Calculated properties

vacancy-compensated Sc-doped Hf0.5Zr0.5O2 in the antipolar Pbca structure, 6.25% Sc on cation sites, 1.56% V_O on O sites, on a (001) polar-phase template at +1% epitaxial strain, in its own energetically favored orientation, one Hf15Zr15Sc2O63 quasirandom configuration
functional: DFT-PBEsol
remark: not checked against measurements
shortest edge of the pseudocubic cell: 4.975 Å
middle edge of the pseudocubic cell: 5.084 Å
longest edge of the pseudocubic cell: 5.285 Å

Y/Ta co-doped tetragonal Hf0.5Zr0.5O2 (P42/nmc) with 6.25% Y and 6.25% Ta on the cation sites, on a (001) polar-phase template at 0% epitaxial strain, in its own energetically favored orientation, one Hf14Zr14Y2Ta2O64 quasirandom configuration
functional: r2SCAN+rVV10
remark: not checked against measurements
shortest edge of the pseudocubic cell: 5.050 Å
middle edge of the pseudocubic cell: 5.077 Å
longest edge of the pseudocubic cell: 5.255 Å

P42/nmc tetragonal Hf0.5Zr0.5O2, Ca on 3.12% of cation sites, compensating O vacancies on 1.56% of O sites, on a (111) polar-phase template at -1% epitaxial strain, in its own energetically favored orientation, one Zr16Hf15CaO63 quasirandom configuration
functional: DFT (LDA)
remark: not checked against measurements; the tetragonal cell is distorted, and is tetragonal only on average
shortest edge of the pseudocubic cell: 5.047 Å
middle edge of the pseudocubic cell: 5.059 Å
longest edge of the pseudocubic cell: 5.090 Å

monoclinic (P21/c) Hf0.5Zr0.5O2 with In on 6.25% of the cation sites and Ta on 6.25% of the cation sites, stress-free, one quasi-random Hf14Zr14In2Ta2O64 cell
functional: r2SCAN+rVV10
remark: not checked against measurements
shortest edge of the pseudocubic cell: 5.105 Å
middle edge of the pseudocubic cell: 5.201 Å
longest edge of the pseudocubic cell: 5.271 Å

monoclinic (P21/c) ZrO2 with Sc on 3.12% of the cation sites and Nb on 3.12% of the cation sites, stress-free, one quasi-random Zr30ScNbO64 cell
functional: DFT-r2SCAN
remark: not checked against measurements
shortest edge of the pseudocubic cell: 5.146 Å
middle edge of the pseudocubic cell: 5.217 Å
longest edge of the pseudocubic cell: 5.325 Å

non-polar orthorhombic Hf0.5Zr0.5O2 (space group Pbcn) doped with 6.25 cat.% Sb and charge-balanced by oxygen vacancies on 1.56% of oxygen sites, σ = 0, single SQS configuration, Hf15Zr15Sb2O63
functional: DFT-r2SCAN
remark: not checked against measurements
shortest edge of the pseudocubic cell: 4.969 Å
middle edge of the pseudocubic cell: 5.242 Å
longest edge of the pseudocubic cell: 5.722 Å

Sc-doped polar orthorhombic ZrO2 (Pca2₁) with Sc on 6.25% of cation sites and charge-compensating vacancies on 1.56% of O sites, on a (111) polar-phase template at +3% epitaxial strain, in its own energetically favored orientation, one Zr30Sc2O63 quasirandom configuration
functional: DFT-PBEsol
remark: not checked against measurements; the best-oriented polar phase is strongly distorted
shortest edge of the pseudocubic cell: 5.109 Å
middle edge of the pseudocubic cell: 5.127 Å
longest edge of the pseudocubic cell: 5.306 Å

Si-doped monoclinic (P21/c) ZrO2 with 12.5% of the cation sites substituted, the dopants filling adjacent cation planes in turn, normal to the polar phase's c axis, σ = 0, Zr28Si4O64 supercell
functional: DFT-HSE06
remark: not checked against measurements; the monoclinic phase is strongly distorted
shortest edge of the pseudocubic cell: 5.025 Å
middle edge of the pseudocubic cell: 5.143 Å
longest edge of the pseudocubic cell: 5.375 Å

P42/nmc tetragonal HfO2, Yb on 18.8% of cation sites, compensating O vacancies on 4.69% of O sites, σ = 0, single SQS configuration, Hf26Yb6O61
functional: DFT-r2SCAN
remark: not checked against measurements; the tetragonal cell is distorted, and is tetragonal only on average; nearer to cubic than to tetragonal
shortest edge of the pseudocubic cell: 5.116 Å
middle edge of the pseudocubic cell: 5.117 Å
longest edge of the pseudocubic cell: 5.121 Å

tetragonal (P42/nmc) ZrO2 with Gd on 3.12% of the cation sites and Nb on 3.12% of the cation sites, stress-free, one quasi-random Zr30GdNbO64 cell
functional: DFT-HSE06
remark: not checked against measurements
shortest edge of the pseudocubic cell: 5.082 Å
middle edge of the pseudocubic cell: 5.086 Å
longest edge of the pseudocubic cell: 5.214 Å

P42/nmc tetragonal ZrO2, Gd on 6.25% of cation sites, compensating O vacancies on 1.56% of O sites, on a (111) polar-phase template at +3% epitaxial strain, in its own energetically favored orientation, one Zr30Gd2O63 quasirandom configuration
functional: DFT-r2SCAN
remark: not checked against measurements; the tetragonal cell is distorted, and is tetragonal only on average
shortest edge of the pseudocubic cell: 5.170 Å
middle edge of the pseudocubic cell: 5.173 Å
longest edge of the pseudocubic cell: 5.294 Å

O-deficient, N-doped monoclinic ZrO2 (P21/c), 3.12% of anion sites holding N and 1.56% of O sites empty for charge neutrality, in-plane lattice fixed to that of the (001)-oriented polar phase under -2% biaxial strain, own lowest-energy orientation, Zr32O61N2 supercell
functional: DFT-r2SCAN
remark: not checked against measurements
shortest edge of the pseudocubic cell: 4.973 Å
middle edge of the pseudocubic cell: 5.176 Å
longest edge of the pseudocubic cell: 5.409 Å

HfO2 (T phase, P42/nmc symmetry), εxx = εyy = +1% referred to the polar phase's (001) plane, this phase's own lowest-energy orientation
functional: DFT-r2SCAN
remark: not checked against measurements
shortest edge of the pseudocubic cell: 5.039 Å
middle edge of the pseudocubic cell: 5.080 Å
longest edge of the pseudocubic cell: 5.299 Å

La/Nb-codoped HfO2 in the antipolar Pbca phase, 3.12 cation% La and 3.12 cation% Nb, σ = 0, single SQS configuration, Hf30LaNbO64
functional: r2SCAN+rVV10
remark: not checked against measurements
shortest edge of the pseudocubic cell: 5.010 Å
middle edge of the pseudocubic cell: 5.064 Å
longest edge of the pseudocubic cell: 5.231 Å

monoclinic P21/c Hf0.5Zr0.5O2 co-doped with Y (12.5%) and Nb (12.5%) on the cation sublattice, σ = 0, single SQS configuration, Hf12Zr12Y4Nb4O64
functional: DFT (LDA)
remark: not checked against measurements
shortest edge of the pseudocubic cell: 5.078 Å
middle edge of the pseudocubic cell: 5.182 Å
longest edge of the pseudocubic cell: 5.229 Å

non-polar orthorhombic (Pbcn) Hf0.5Zr0.5O2 with Ge on 3.12% of the cation sites, stress-free, one quasi-random Zr16Hf15GeO64 cell
functional: r2SCAN+rVV10
remark: not checked against measurements
shortest edge of the pseudocubic cell: 4.944 Å
middle edge of the pseudocubic cell: 5.184 Å
longest edge of the pseudocubic cell: 5.662 Å